Computed values

- rearranged form of bare β-Si3N4(0001), one impact of a neutral 35 eV Ar atom, incident along the normal, aimed at a point 0.1 Å from the highest Si atom, on a line that passes 0.10 Å from Si 0.6 Å below the top and 1.66 Å from N at the top, slab at 0 K, depths below the host's highest atom, negative above it: r2SCAN molecular dynamics (remark: one trajectory, not a mean) instantaneous projectile kinetic energy (t = 50.3 fs) 1.75 eV, instantaneous projectile kinetic energy (t = 70.6 fs) 2.10 eV, instantaneous projectile kinetic energy (t = 90.8 fs) 2.16 eV, instantaneous projectile kinetic energy (t = 110 fs) 2.18 eV
- bare Si(100), with buckled dimers (p(2×2)), one impact of a neutral 25 eV Cl atom, incident along the normal, on a line that passes 1.79 Å from Si at the top and 0.84 Å from Si 1.4 Å below the top, slab at 0 K, depths below the host's highest atom, negative above it: r2SCAN molecular dynamics (remark: one trajectory, not a mean) instantaneous projectile kinetic energy (t = 0.8 fs) 25.78 eV, instantaneous projectile kinetic energy (t = 6.1 fs) 26.28 eV, instantaneous projectile kinetic energy (t = 11.3 fs) 27.04 eV, instantaneous projectile kinetic energy (t = 16.5 fs) 27.57 eV, instantaneous projectile kinetic energy (t = 21.6 fs) 25.87 eV, instantaneous projectile kinetic energy (t = 27.2 fs) 21.52 eV
- (101) surface of α-cristobalite (SiO2) with 4.9 Cl nm⁻², one impact of a neutral 25 eV Ar atom, θ = 0°, impact point 0.1 Å from the uppermost Si atom, impact parameter 0.79 Å to an Cl at +1.9 Å and 0.10 Å to an Si at 0 Å relative to the top, T_s = 0 K, depth positive below the highest host atom, negative above: r2SCAN molecular dynamics (remark: one trajectory, not a mean) instantaneous projectile kinetic energy (t = 40.1 fs) 6.74 eV, instantaneous projectile kinetic energy (t = 51 fs) 6.33 eV, instantaneous projectile kinetic energy (t = 74.7 fs) 5.59 eV, instantaneous projectile kinetic energy (t = 131 fs) 0.41 eV, instantaneous projectile kinetic energy (t = 242 fs) 0.61 eV, instantaneous projectile kinetic energy (t = 315.5 fs) 0.61 eV
- Cl-covered Si0.5Ge0.5(100)(2×1) (two Cl per dimer, one on each atom), one impact of a neutral 15 eV Ar atom, normal incidence, aimed at a point 0.1 Å from the middle of the widest gap between the top atoms, trajectory passing 1.85 Å from a Ge atom 1.2 Å below the top and 0.23 Å from a Ge atom 2.5 Å below the top, slab at 0 K, depth measured down from the host's highest atom, negative above it: r2SCAN molecular dynamics (remark: one trajectory, not a mean) instantaneous projectile kinetic energy (t = 1.3 fs) 15.03 eV, instantaneous projectile kinetic energy (t = 8.9 fs) 15.00 eV, instantaneous projectile kinetic energy (t = 16.6 fs) 14.75 eV, instantaneous projectile kinetic energy (t = 24.3 fs) 14.21 eV, instantaneous projectile kinetic energy (t = 32.2 fs) 13.88 eV, instantaneous projectile kinetic energy (t = 40.2 fs) 14.04 eV
- bare amorphous InGaZnO4, one impact of a neutral 25 eV Ar atom, incident along the normal, on a line that passes 1.57 Å from Ga 1.9 Å below the top and 1.76 Å from O 2.2 Å below the top, slab at 0 K, depths below the host's highest atom, negative above it: r2SCAN molecular dynamics (remark: one trajectory, not a mean; a learned potential made the glass) instantaneous projectile kinetic energy (t = 31.7 fs) 18.63 eV, instantaneous projectile kinetic energy (t = 38.5 fs) 18.69 eV, instantaneous projectile kinetic energy (t = 60.5 fs) 9.91 eV, instantaneous projectile kinetic energy (t = 100.4 fs) 4.30 eV, instantaneous projectile kinetic energy (t = 155.4 fs) 0.23 eV, instantaneous projectile kinetic energy (t = 255.9 fs) 0.74 eV
- bare W(100) slab, one impact of a neutral 8 eV He atom, incidence: normal, impact parameters: 1.29 Å and 1.64 Å (two first-layer W atoms), slab temperature: 0 K, depth origin: topmost host atom, positive downward: r2SCAN molecular dynamics (remark: one trajectory, not a mean) instantaneous projectile kinetic energy (t = 26.4 fs) 3.65 eV, instantaneous projectile kinetic energy (t = 31 fs) 4.60 eV, instantaneous projectile kinetic energy (t = 35.5 fs) 3.60 eV, instantaneous projectile kinetic energy (t = 39.9 fs) 6.25 eV, instantaneous projectile kinetic energy (t = 43.6 fs) 7.01 eV, instantaneous projectile kinetic energy (t = 50.6 fs) 7.24 eV
- single MoS2 sheet, one impact of a neutral 50 eV Ar atom, incident axis tilted 75° from the surface normal, two top-layer S atoms 1.18 and 0.63 Å off axis, slab T = 0 K, depth from the top host atom (+ below, − above): r2SCAN molecular dynamics (remark: one trajectory, not a mean) instantaneous projectile kinetic energy (t = 122 fs) 45.22 eV